{"formula": "orthorhombic SnGe3O8", "sg": "Cmmm", "case": "F-for-O substitution (site 1 of 3), 1 in every 16 substituted", "xc": "r²SCAN", "unit cell dimension a [Å]": 6.455, "b [Å]": 6.425, "c [Å]": 6.010, "average nearest-neighbor distance at the 3-coordinate dopant site [Å]": 2.106, "relative change in volume per atom [%]": 3.614}